- WHfCGe [R3m], substitutional O on the C site (O_C), 1 out of 7: DFT (PBE) (remark: doubtful: it includes the strain energy of another functional's geometry) ΔE_sub -1.14 eV